compound & system & method & remark & result \\
\hline
SiOCH model surface of methylated a-SiO$_2$ (2.8 Si-CH$_3$/nm², 1.4 OH/nm²) & reaction [C2H3O2]* + Ru(acac)2(CO)2 → [C2H3O2]Ru(acac)2(CO)* + CO (Ru(acac)2(CO)2 = bis(acetylacetonato)dicarbonylruthenium) at a full inhibitor layer of acetic acid (bound by AcOH + OH* → C2H3O2* + H2O; 0.7 per nm²), 1.45 nm² periodic slab, gas held at 10 Pa & transition-state theory on optB88-vdW//r2SCAN+rVV10 & not checked against measurements; crowded by its periodic images; one patch of a glass that a learned potential made; the slab may have a lower form; with estimated vibrations & log10(k/s⁻¹) from the adsorbed state at 250 °C -15.5 \\
bare W(110) & WOCl4 adsorbed on a full inhibitor layer of butanethiol (bound by BuSH → C4H9S* + ½ H2; 6.1 per nm²), 1.48 nm² cell & r2SCAN+rVV10 & the adsorbed precursor is ionized, so this holds only at about one per cell & nearest-neighbor distance from the molecule's O to inhibitor H 2.37 Å; vertical distance of the precursor's W above the undisturbed layer's highest heavy atom 2.2 Å; Bader net charge of the adsorbate -0.65 e \\
TiN(111), with a full layer of O in the places of the next N, and H on one O in three, carrying the product of O-H* + CoCp2 → O-Co(C5H5)* + CpH & reaction Co(C5H5)* + H2 → CoH* + CpH, 0.93 nm² supercell & rev-vdW-DF2//r2SCAN+rVV10 & not checked against measurements; the precursor's own reaction is doubtful; the reference surface isn't in its lowest form & ΔE‡ (from the adsorbed state) 0.52 eV; saddle-point energy relative to the isolated reactants 0.40 eV; largest barrier from a minimum on the path itself 0.70 eV; reaction energy before product desorption, relative to the separated reactants 0.12 eV; reaction energy to the fully separated products, referenced to the separated reactants 2.04 eV; reaction energy from the separated reactants to the separated products, with the surface annealed 1.82 eV \\
bare a-HfO$_2$ & tricarbonyl(trimethylenemethane)ruthenium adsorbed, 1.19 nm² periodic slab, gas held at 10 Pa & transition-state theory on HSE06-D3(BJ)//r2SCAN+rVV10 & not checked against measurements; one patch of a glass that a learned potential made; the adsorbed molecule has a nearly broken bond & common logarithm of the fraction of sites occupied by the intact molecule at equilibrium at 250 °C, disregarding reactions -3.2 \\
pristine Ru(0001) & reaction [C3H3N2]* + Ru(tmm)(CO)3 → [C3H3N2]Ru(tmm)(CO)2* + CO (Ru(tmm)(CO)3 = tricarbonyl(trimethylenemethane)ruthenium) at a full inhibitor layer of imidazole (bound by imidazole → C3H3N2* + ½ H2; 4.4 per nm²), less one molecule per cell,, 1.57 nm² supercell & optB88-vdW//r2SCAN+rVV10 & not checked against measurements; other bonds change too & reaction energy before product desorption, relative to the separated reactants -1.85 eV; reaction energy to the fully separated products, referenced to the separated reactants 0.02 eV \\